SCAN+rVV10 gives Pd$_{7}$Al intermetallic (space group I4/mmm) (+0.8% equibiaxial strain in (001)) an average DOS within approximately ±0.2 eV of the Fermi level of 1.069 states/eV per atom. DFT (LDA) gives AuCo$_{2}$Sn$_{2}$ intermetallic (space group Pmma) an average DOS within approximately ±0.2 eV of the Fermi level of 0.747 states/eV per atom, a near-E$_{F}$ spin polarization of -4.51 % and a largest on-site spin moment of 0.098 Bohr magnetons. WC gives Ti3Fe4Ga (space group P4/mmm) an average DOS within approximately ±0.2 eV of the Fermi level of 0.624 states/eV per atom. PBEsol+U predicts that dicalcium cuprate (space group Immm) (under 20 GPa pressure) has an average DOS within approximately ±0.2 eV of the Fermi level of 0.109 states/eV per atom. r2SCAN+SOC gives potassium neptunium telluride (KNp$_{2}$Te$_{6}$) (space group Immm) (+2% equibiaxial strain in (001)) an average DOS within approximately ±0.2 eV of the Fermi level of 0.592 states/eV per atom and a magnitude of the largest atomic orbital magnetic moment of 1.476 Bohr magnetons. DFT-r2SCAN predicts that Ta$_{2}$Ir$_{3}$Co$_{3}$ intermetallic (space group Pm) (in the unit cell of Mo$_{2}$Ir$_{3}$Co$_{3}$) (remark: doubtful: the cells may be in different spin or electronic states, so their differences needn't come from the stated change) has an average DOS within approximately ±0.2 eV of the Fermi level of 0.601 states/eV per atom. HSE12s predicts that Mn$_{5}$Ir$_{4}$ intermetallic (space group I4/mmm) (remark: not the ground state) has an average DOS within approximately ±0.2 eV of the Fermi level of 0.565 states/eV per atom, a near-E$_{F}$ spin polarization of 15.57 % and a largest on-site spin moment of 4.457 Bohr magnetons. DFT (LDA) predicts that Ta$_{2}$Pt intermetallic (space group I4/mmm) has an average DOS within approximately ±0.2 eV of the Fermi level of 0.968 states/eV per atom and an average v$_{F}$ of 3.885 10⁵ m/s.